Computed values

With DFT-PBEsol, we obtain for BaBiNaTe3 (#11) (remark: doubtful: the gap is so narrow that the bands may be inverted) a hole conductivity effective mass (directional harmonic mean) of 0.239 mₑ.
Calculations on C18H8N4S2 (#12) with r²SCAN+D3(BJ)-ATM yield a hole conductivity effective mass (directional harmonic mean) of 2.353 mₑ.
With WC, we obtain for BaGe3O4 (P-62c) (on the lattice of BaSn3O4) a hole conductivity effective mass (directional harmonic mean) of 0.998 mₑ.
With DFT-PBEsol, we obtain for CuF6Y (#166) (remark: doubtful: the gap is so narrow that the bands may be inverted) a hole conductivity effective mass (directional harmonic mean) of 1.431 mₑ.
With r²SCAN+D3(BJ), we obtain for stibnite-type Bi2S3 a hole conductivity effective mass (directional harmonic mean) of 1.761 mₑ.
With rVV10, we obtain for C5RuSe5 (C2/c) (at 8 GPa) a hole conductivity effective mass (directional harmonic mean) of 0.668 mₑ.
With DFT (LDA), we obtain for C10H10Au2Cl2N2O2 (#2) (remark: doubtful) a hole conductivity effective mass (directional harmonic mean) of 5.491 mₑ.
With N12, we obtain for Al2As5B2Ga (#160) a hole conductivity effective mass (directional harmonic mean) of 0.180 mₑ.
With rev-vdW-DF2, we obtain for SSe9Sn3Zr2 (#156) (+3% uniaxial deformation along [11-20], cell otherwise fixed) (remark: doubtful: the gap is so narrow that the bands may be inverted) a hole conductivity effective mass (directional harmonic mean) of 0.287 mₑ.
Calculations on C7H6ClNO2 (#2) with DFT-r2SCAN (remark: doubtful) yield a hole conductivity effective mass (directional harmonic mean) of 4.135 mₑ.
With vdW-DF-C09, we obtain for AuCN (R3m) a hole conductivity effective mass (directional harmonic mean) of 1.078 mₑ, a C11 of 30.27 GPa, a C12 of 9.81 GPa, a C13 of 18.02 GPa and a C33 of 756.9 GPa.
With DFT-PBEsol, we obtain for CdGeRb2Te4 (#121) a hole conductivity effective mass (directional harmonic mean) of 0.722 mₑ.